First-principles data

Calculations on Ba2BiSbO6 in Fm-3m with DFT (r2SCAN) yield a G-modulus of 65 GPa and an E of 169 GPa.
With DFT (r2SCAN), we obtain for TiMn2C in P4/nmm a G-modulus of 115 GPa and an E of 265 GPa.
Calculations on Co2SnGe in P21/c with DFT (r2SCAN) yield a G-modulus of 65 GPa and an E of 169 GPa.
With r2SCAN+rVV10, we obtain for Zr4CoPd4Sn4 in P-43m a G-modulus of 60 GPa and an E of 156 GPa.
Calculations on Cu3Au-type TiPt3 with DFT (r2SCAN) yield a G-modulus of 119 GPa and an E of 308 GPa.
With r2SCAN+U, we obtain for TaMoO4 in P-421m a G-modulus of 91 GPa and an E of 240 GPa.
Calculations on chromium thiophosphate (CrPS4) in C2/m with r2SCAN+rVV10 yield a G-modulus of 21 GPa and an E of 52 GPa.
With DFT (r2SCAN), we obtain for BaYZr2O5N in P1 a G-modulus of 77 GPa and an E of 198 GPa.
Calculations on AgAuIn2Te4 in P-42m with DFT (r2SCAN) yield a G-modulus of 9 GPa and an E of 24 GPa.
Calculations on La5Ta2O12 in C2/m with DFT (r2SCAN) yield a G-modulus of 56 GPa and an E of 148 GPa.
With r2SCAN+U, we obtain for Cu2In2O5 in Pna21 a G-modulus of 59 GPa and an E of 157 GPa.
Calculations on Li5Fe3O8 in C2 with r2SCAN+U yield a G-modulus of 78 GPa and an E of 190 GPa.
With r2SCAN+U, we obtain for Cu2ZnMnIn2O6 in Pc a G-modulus of 35 GPa and an E of 98 GPa.
Calculations on MnAl4 in Cmcm with DFT (r2SCAN) yield a G-modulus of 62 GPa and an E of 151 GPa.
Calculations on Gd4Mo4O11 in Pbam with r2SCAN+U yield a G-modulus of 59 GPa and an E of 153 GPa.
With DFT (r2SCAN), we obtain for KLiMn5Cu2As5 in P-4m2 a G-modulus of 25 GPa and an E of 63 GPa.